DFT results

## a (111) superlattice of perovskite CaTiO3 and CaZrO3, 1 and 1 cation planes in turn, stress-free, space group P21/c, pseudocubic axes a ≤ b ≤ c
r2SCAN+rVV10 results
remark: this method missed its lab check
soft-mode wavenumber along a: 119 1/cm
soft-mode wavenumber along b: 191 1/cm
soft-mode frequency along the c axis: 191 1/cm
soft-mode fraction of the ionic dielectric constant along a: 0.26
soft-mode fraction of the ionic dielectric tensor component ε_ion,bb: 0.35
relative weight of the soft mode in the phonon part of the permittivity (E ∥ c): 0.35

## Ruddlesden-Popper Sr4Zr3O10, (001) film at +2% biaxial strain, space group P21/c, the ideal Ruddlesden-Popper cell's axes a ≤ b
LDA results
remark: the same calculation in r2SCAN+rVV10 missed its lab check; the Ruddlesden-Popper cell can't hold tilts that may lower it; r2SCAN+rVV10 missed a lab check of how strain shifts anatase's soft mode
soft-mode wavenumber along a: 119 1/cm
soft-mode wavenumber along b: 119 1/cm
soft-mode frequency along the c axis: 150 1/cm
soft-mode fraction of the ionic dielectric constant along a: 0.39
soft-mode fraction of the ionic dielectric tensor component ε_ion,bb: 0.39
relative weight of the soft mode in the phonon part of the permittivity (E ∥ c): 0.20

## Zr-alloyed RP Sr5Ti4O13 (1 Ti → Zr per 2 f.u.), stress-free, space group P1, the ideal Ruddlesden-Popper cell's axes a ≤ b
PBEsol results
remark: the same calculation in r2SCAN+rVV10 missed its lab check; functionals disagree on whether it's polar; the cell is polar, so this may be a frozen ferroelectric's response
soft-mode wavenumber along a: 63 1/cm
soft-mode wavenumber along b: 70 1/cm
soft-mode frequency along the c axis: 113 1/cm
soft-mode fraction of the ionic dielectric constant along a: 0.10
soft-mode fraction of the ionic dielectric tensor component ε_ion,bb: 0.29
relative weight of the soft mode in the phonon part of the permittivity (E ∥ c): 0.16

## rutile cell of 16 TiO2 formula units in which 2 Ga and 1 W occupy Ti sites, lowest-total-energy arrangement found, relaxed lattice and positions, Fmm2, b ≥ a in ideal rutile axes
r2SCAN+rVV10 results
remark: this method missed its lab check; the cell is polar, so this may be a frozen ferroelectric's response; undoped rutile TiO2 comes out much too soft
soft-mode wavenumber along a: 58 1/cm
soft-mode wavenumber along b: 58 1/cm
soft-mode frequency along the c axis: 67 1/cm
soft-mode fraction of the ionic dielectric constant along a: 0.33
soft-mode fraction of the ionic dielectric tensor component ε_ion,bb: 0.33
relative weight of the soft mode in the phonon part of the permittivity (E ∥ c): 0.39

## defective SrZrO3 (perovskite, 8 f.u. cell, 1 Zr vacancy + 2 O vacancies), zero-stress geometry in P1, lowest-energy atomic arrangement found, axes chosen so that a_pc ≤ b_pc ≤ c_pc
r2SCAN+rVV10 results
remark: this method missed its lab check; the perovskite cell is partly reconstructed
soft-mode wavenumber along a: 233 1/cm
soft-mode wavenumber along b: 225 1/cm
soft-mode frequency along the c axis: 215 1/cm
soft-mode fraction of the ionic dielectric constant along a: 0.15
soft-mode fraction of the ionic dielectric tensor component ε_ion,bb: 0.13
relative weight of the soft mode in the phonon part of the permittivity (E ∥ c): 0.16

## perovskite SrHfO3 supercell of 8 formula units with 1 Hf replaced by In and 1 H added interstitially, zero-stress geometry in P1, lowest-energy atomic arrangement found, axes chosen so that a_pc ≤ b_pc ≤ c_pc
r2SCAN+rVV10 results
remark: this method missed its lab check
soft-mode wavenumber along a: 244 1/cm
soft-mode wavenumber along b: 208 1/cm
soft-mode frequency along the c axis: 197 1/cm
soft-mode fraction of the ionic dielectric constant along a: 0.12
soft-mode fraction of the ionic dielectric tensor component ε_ion,bb: 0.18
relative weight of the soft mode in the phonon part of the permittivity (E ∥ c): 0.37

## perovskite PbTiO3, (111) film at +2% biaxial strain, space group Cm, pseudocubic axes a ≤ b ≤ c
LDA results
remark: the same calculation in r2SCAN+rVV10 missed its lab check; the cell is polar, so this may be a frozen ferroelectric's response; r2SCAN+rVV10 missed a lab check of how strain shifts anatase's soft mode
soft-mode wavenumber along a: 50 1/cm
soft-mode wavenumber along b: 50 1/cm
soft-mode frequency along the c axis: 73 1/cm
soft-mode fraction of the ionic dielectric constant along a: 0.63
soft-mode fraction of the ionic dielectric tensor component ε_ion,bb: 0.63
relative weight of the soft mode in the phonon part of the permittivity (E ∥ c): 0.57

## perovskite SrTiO3 with 6 Nd for Sr and 6 Al for Ti in 8 formula units, one quasi-random cell, stress-free, space group Amm2, pseudocubic axes a ≤ b ≤ c
r2SCAN+rVV10 results
remark: this method missed its lab check; omits the quantum motion that keeps real SrTiO3 non-polar
soft-mode wavenumber along a: 175 1/cm
soft-mode wavenumber along b: 160 1/cm
soft-mode frequency along the c axis: 160 1/cm
soft-mode fraction of the ionic dielectric constant along a: 0.31
soft-mode fraction of the ionic dielectric tensor component ε_ion,bb: 0.23
relative weight of the soft mode in the phonon part of the permittivity (E ∥ c): 0.23

## Zr-site-substituted BaZrO3 in the perovskite structure (1 Ce per 8 f.u.), R-3, stress-free, axes a_pc ≤ b_pc ≤ c_pc
LDA results
remark: the same calculation in r2SCAN+rVV10 missed its lab check
soft-mode wavenumber along a: 98 1/cm
soft-mode wavenumber along b: 98 1/cm
soft-mode frequency along the c axis: 98 1/cm
soft-mode fraction of the ionic dielectric constant along a: 0.11
soft-mode fraction of the ionic dielectric tensor component ε_ion,bb: 0.11
relative weight of the soft mode in the phonon part of the permittivity (E ∥ c): 0.11

## perovskite CaTiO3 with 1 In for Ti and 1 interstitial H in 8 formula units, lowest arrangement found, stress-free, space group P1, pseudocubic axes a ≤ b ≤ c
PBEsol results
remark: the same calculation in r2SCAN+rVV10 missed its lab check; the cell is polar, so this may be a frozen ferroelectric's response
soft-mode wavenumber along a: 119 1/cm
soft-mode wavenumber along b: 73 1/cm
soft-mode frequency along the c axis: 147 1/cm
soft-mode fraction of the ionic dielectric constant along a: 0.16
soft-mode fraction of the ionic dielectric tensor component ε_ion,bb: 0.73
relative weight of the soft mode in the phonon part of the permittivity (E ∥ c): 0.07

## CaTiO3–CaHfO3 perovskite superlattice with (111) orientation, space group P21/c, 3 then 1 cation planes repeated, stress-free, pseudocubic axes c ≥ b ≥ a
PBEsol results
remark: the same calculation in r2SCAN+rVV10 missed its lab check
soft-mode wavenumber along a: 85 1/cm
soft-mode wavenumber along b: 99 1/cm
soft-mode frequency along the c axis: 99 1/cm
soft-mode fraction of the ionic dielectric constant along a: 0.10
soft-mode fraction of the ionic dielectric tensor component ε_ion,bb: 0.37
relative weight of the soft mode in the phonon part of the permittivity (E ∥ c): 0.37

## Ti-site-substituted CaTiO3 in the perovskite structure (1 C per 8 f.u.), unstressed, P1 symmetry, axes ordered a ≤ b ≤ c (pseudocubic)
LDA results
remark: the same calculation in r2SCAN+rVV10 missed its lab check; the cell is polar, so this may be a frozen ferroelectric's response
soft-mode wavenumber along a: 212 1/cm
soft-mode wavenumber along b: 125 1/cm
soft-mode frequency along the c axis: 85 1/cm
soft-mode fraction of the ionic dielectric constant along a: 0.19
soft-mode fraction of the ionic dielectric tensor component ε_ion,bb: 0.12
relative weight of the soft mode in the phonon part of the permittivity (E ∥ c): 0.33